Computed values

When InV2Cl6 in P-31m, no. 162 is calculated with r²SCAN, the Curie temperature (Tc) is 178 K, the mean-field critical temperature is 206 K, the Curie–Weiss temperature is 206 K, the magnon bandwidth is 54 meV, the spin-wave stiffness is 310 meV Å² and the magnetic exchange stiffness (A_ex) is 3.0 pJ/m.
We ran HSE on Rb6AlS4 in P6_3mc, no. 186 and found that its calculated min. direct gap is 1.07 eV.
When KHgF in P4/nmm, no. 129 is calculated with r2SCAN+rVV10, the absolute value of eQV_zz/h at the mercury nucleus is 29.6 MHz and the maximum mercury nuclear quadrupole resonance (NQR) frequency is 14.8 MHz.
When substitutional Mn on the Be site in wurtzite BeSe (in the growth that favours it most) is calculated with r2SCAN with HSE06 band edges (remark: further charges may be stable), the defect formation energy with E_F halfway between the VBM and CBM is 0.64 eV.